Calculated properties

Formula & Symmetry & System & Theory & Remark & Result & expt. \\
\hline
AsCa$_2$MgSb & Cmc2$_1$, #36 & - & PBEsol & - & energy of formation -0.98 eV/atom & - \\
BaMgAu2 & R-3m & (11-20) surface, 14.1 Å film & HSE06 & doubtful: it includes the strain energy of another functional's geometry & surface energy 0.65 J/m2 & - \\
NiPS & P2$_1$/c, #14 & (010) surface plane, 5.5 Å slab & PBEsol & - & work function 5.26 eV & - \\
MoTa$_3$ & Fm$\bar{3}$m, #225 & (110) surface plane, 9.2 Å slab & r2SCAN & - & mean distance to the nearest neighbour 2.724 Å; distance between the film's outermost nuclei 6.902 Å; shortest distance between two atoms 2.699 Å & - \\
InNiO$_3$ & R3c, #161 & - & PET-OMat-S (machine-learned potential) & - & shear modulus (Hill average) 53.16 GPa; Young's modulus (Hill average) 140.3 GPa; elastic constant C11 227.4 GPa; elastic constant C12 123.9 GPa; elastic constant C13 81.51 GPa; elastic constant C33 167.1 GPa & - \\
HfRhRuZr & F$\bar{4}$3m, #216 & (110) surface plane, 9.1 Å slab & HSE06 & - & work function 4.24 eV & - \\
Ag$_2$LaSn & P6$_3$/mmc, #194 & (10$\bar{1}$0) surface plane, 12.4 Å slab & HSE12 & doubtful: it includes the strain energy of another functional's geometry & surface energy 0.99 J/m2 & - \\
Ca2Pd3Ga & R-3m & Ta substituting for Ca, 6.25% Ta & r2SCAN & - & density of states within about 0.4 eV of the Fermi level 0.438 states/eV per atom & - \\
S$_5$Se$_3$V$_2$W$_2$ & P3m1, #156 & Vac$_\text{V}^{×}$ (next to 6 S), 36-atom supercell, referenced to the pure elements & optB88-vdW & doubtful: it includes the strain energy of another functional's geometry & defect formation energy 5.23 eV & - \\
Ag$_3$Ca$_2$Sc & P4/mmm, #123 & - & PET-OMAD-S (machine-learned potential) & - & elastic constant C44 27.91 GPa; Poisson's ratio (Hill average) 0.298 & - \\
BiSc$_3$Te$_2$ & I4/mmm, #139 & (110) surface plane, 8.8 Å slab & TM & - & computed band gap 0.00 eV & - \\
Co$_2$Si$_2$Zr & I4/mmm, #139 & Pd$_\text{Co}$, substituted fraction x = 1/10 & LDA & - & density of states within about 0.4 eV of the Fermi level 0.608 states/eV per atom & - \\
SrCoTeO5 & C2/c & (110) surface, 10.4 Å film & HSE06 & - & net moment 0.38 μB/atom & - \\
As$_3$Ba$_2$Ta & Cmcm, #63 & (100) surface plane, 19.2 Å slab & r2SCAN+SOC & doubtful & density of states within about 0.2 eV of the Fermi level 0.294 states/eV per atom & - \\
Cu$_2$Ti$_3$ & I4/mmm, #139 & (101) surface plane, 12.0 Å slab & EAM (force field) & - & surface energy 1.65 J/m2 & - \\
CuInS2 & Pnma & (100) surface, 19.2 Å film & HSE06 & - & ionization energy 6.47 eV & CuInS2 (I-42d): ionisation energy 5.05 eV \\
Ga$_3$In$_2$P$_3$S$_3$ & Pm, #6 & V$_\text{Ga}^{×}$ (next to 4 P), calculated in a cell of 33 atoms & PBEsol & - & computed widest gap near the Fermi level 0.859 eV; computed gap between filled and empty levels 0.000 eV & - \\
LaNiPdSb$_2$ & P4/nmm, #129 & (100) surface plane, 9.1 Å slab & BEEF-vdW & - & work function 4.23 eV & - \\
Ca$_3$Li$_4$N$_6$Si$_2$ & C2/m, #12 & V$_\text{N}^{×}$ (4-fold site), calculated in a cell of 30 atoms & r2SCAN+D3(BJ) & - & net spin moment of the cell 1 μB; largest spin moment on one atom 0.067 μB & - \\
AlGaNi$_{12}$Ti$_2$ & I4/mmm, #139 & - & r2SCAN & - & volume 11.2 Å³/atom & - \\
strontium zincate & P3$_1$21, #152 & - & HSE06 & - & bulk modulus 100 GPa & - \\
Co$_4$Fe$_2$GaIn & P4/mmm, #123 & - & r2SCAN+rVV10 & - & net moment 1.33 μB/atom & - \\
Ca2VO4 & Pbam & (010) surface, 9.2 Å film & HSEsol & - & electron affinity 1.10 eV & - \\
Cd5S3Te2 & Imm2 & - & Stillinger-Weber (force field) & - & bulk modulus 52 GPa & - \\